DFT results

1. Ni2CdZn2Se5 (space group I-4m2): PET-OMat-S (machine-learned potential) energy of formation -0.4 eV per atom
2. SrCu₃Ge₄O₁₂ (space group Im3̄, cubic), (001) in-plane biaxial strain of +2%: DFT (r2SCAN) volume 10 Å³ per atom